Within r2SCAN+rVV10, the band of the rock of CH3 bonded to Si (the 3rd highest in wavenumber of 3 such; one mode per cell) at the reacting site before the step O-SiMe3* + [AlMe2(OiPr)]2 → O-Al2Me3(OiPr)2* + SiMe4 (earlier: SiMe3(NMe2) binds at O-H and loses NMe2 as HNMe2) on (101) surface of α-cristobalite SiO2 with 4.9 Q³ silanols/nm² (computational cell 1.6 nm² in area) (remark: such values missed their lab check in r2SCAN+rVV10; less sure, as it couples to atoms that were held) is found to have a harmonic wavenumber of 665 cm-1 and a harmonic wavenumber with D in place of H of 501 cm-1. The band of the C-C stretch of CH3 bonded to C (mixed with the rock of CH3 bonded to C; the 2nd highest in wavenumber of 3 such; one mode per cell) at the reacting site after the step SiH3(NiPr2) → SiH3* + NiPr2* on adsorbate-free Mo(110) (computational cell 1.1 nm² in area) was studied in rev-vdW-DF2 (remark: such values missed their lab check in r2SCAN+rVV10; the product may have lower forms), where its harmonic wavenumber equals 812 cm-1. The (Li_Ga + Mn_Ga) complex in GaN (gallium nitride) (charge -2, Cs symmetry, local vibrational mode: the 2nd highest of 8, in a phonon gap) was studied in r²SCAN (remark: its lab check passed, but had no case like this), where its harmonic wavenumber equals 523 cm-1. Within GGA-PBEsol, the band of the antisymmetric Si-C stretch of CH3 bonded to Si (mixed with the rock of CH3 bonded to Si; 2 modes per cell) at the reacting site after the step N-H* + SiMe3(NMe2) → N-SiMe3* + HNMe2 on aminated monoclinic HfO2(001), with 3.8 bridging NH2 and 3.8 bridging OH per nm² (1.1 nm² cell) (remark: such values missed their lab check in r2SCAN+rVV10; the product may have lower forms) is found to have a harmonic wavenumber (intensity-weighted mean) of 665 cm-1. The band of the bend of OH bonded to Ga and Hf (the lower in wavenumber of 2 such; one mode per cell) at the reacting site after the step O-H* + HfCl4 → O-HfCl3* + HCl on amorphous InGaZnO4 with a surface OH density of 6.9 nm⁻² (computational cell 1.2 nm² in area) was studied in GGA-PBEsol (remark: such values missed their lab check in r2SCAN+rVV10; one small patch, and a learned potential made the glass; the product may have lower forms), where its harmonic wavenumber equals 537 cm-1. Within rev-vdW-DF2, the band of the torsion of OH bonded to Si (2 modes per cell) at the reacting site after the step O-H* + HfCl4 → O-HfCl3* + HCl on Si(111) with a full monolayer of OH groups in on-top sites (computational cell 1.2 nm² in area) (remark: an idealized termination; the product may have lower forms) is found to have a harmonic wavenumber (intensity-weighted mean) of 498 cm-1. The band of the scissor of NH2 bonded to Hf and Si (3 modes per cell) at the reacting site before the step N-H* + N-HfCl3* → (N)2HfCl2* + HCl (earlier: HfCl4 binds at N-H and loses Cl as HCl) on β-Si3N4(0001) with 6.0 NH2/nm² and 6.0 NH/nm² (computational cell 1.5 nm² in area) was studied in GGA-PBEsol (remark: such values missed their lab check in r2SCAN+rVV10), where its harmonic wavenumber (intensity-weighted mean) equals 1491 cm-1. The band of the rock of CH3 bonded to two Ru (the lower in wavenumber of 2 such; one mode per cell) at the reacting site after the step AlMe3 → AlMe2* + Me* on adsorbate-free Ru(0001) (computational cell 1.0 nm² in area) was studied in r2SCAN+rVV10 (remark: such values missed their lab check in r2SCAN+rVV10; the product may have lower forms), where its harmonic wavenumber equals 642 cm-1 and its harmonic wavenumber with D in place of H equals 483 cm-1. The (Si_Ga + O_i) complex in beta-Ga2O3 [C2/m] (charge +1, at a 4-fold site of Ga and a 3-fold site of O, Cs symmetry, local vibrational mode: the 3rd highest of 5) was studied in r²SCAN (remark: its lab check passed, but had no case like this), where its harmonic wavenumber equals 934 cm-1 and its harmonic wavenumber (³⁰Si in place of ²⁸Si at the defect's Si) equals 921 cm-1. Within r2SCAN+rVV10, the band of the antisymmetric C-H stretch of CH3 bonded to N (2 modes per cell) at the reacting site after the step SiMe3(NMe2) → SiMe3* + NMe2* on pristine Ge(100) in the p(2×2) asymmetric-dimer structure (computational cell 1.3 nm² in area) (remark: the product may have lower forms) is found to have a harmonic wavenumber (intensity-weighted mean) of 3068 cm-1, an anharmonic wavenumber (Morse estimate) of 2938 cm-1 and a harmonic wavenumber with D in place of H of 2271 cm-1. Within r2SCAN+rVV10, the band of the bend of OH bonded to Zn (one mode per cell) at the reacting site after the step O-H* + HfCl4 → O-HfCl3* + HCl on hydroxylated wurtzite ZnO(0001), with 5.6 bridging OH per nm² (1.1 nm² cell) (remark: such values missed their lab check in r2SCAN+rVV10; the slab has an unscreened polarization field; the product may have lower forms) is found to have a harmonic wavenumber of 724 cm-1 and a harmonic wavenumber with D in place of H of 546 cm-1. Within GGA-PBEsol, the band of the N-H stretch of weakly hydrogen-bonded NH bonded to three Al (one mode per cell) at the reacting site before the step O-H* + HfCl4 → O-HfCl3* + HCl on OH/H-terminated AlN(10-10) (one OH on each surface Al, one H on each surface N) (computational cell 0.9 nm² in area) is found to have a harmonic wavenumber of 3205 cm-1. Within r²SCAN, the point defect Si_La in hexagonal La2O3 (charge +1, nearly C3v symmetry, local vibrational mode: the highest of 3, 2-fold degenerate) (remark: its lab check passed, but had no case like this) is found to have a harmonic wavenumber of 863 cm-1, a harmonic wavenumber (from the fewer displacements used to compare functionals) of 866 cm-1 and a harmonic wavenumber (³⁰Si in place of ²⁸Si at the defect's Si) of 849 cm-1. Within RPBE at r2SCAN's lattice, the point defect Si_Zr in m-ZrO2 (charge -1, C1 symmetry, local vibrational mode: the highest of 2, mainly a stretch of O-Si) (remark: its lab check passed, but had no case like this) is found to have a harmonic wavenumber of 828 cm-1.